Simulation summary

formula & system & theory & remark & smallest interatomic distance between non-bonded adsorbate Br and surface F atoms [Å] & maximum change in Br–H bond length upon adsorption [Å] \\
\hline
HBr on Si(111) whose top Si atoms each carry one F & intact molecule, surface coverage 0.87 nm^-2 & r²SCAN+rVV10 & an idealized termination & 3.22 & 0.001 \\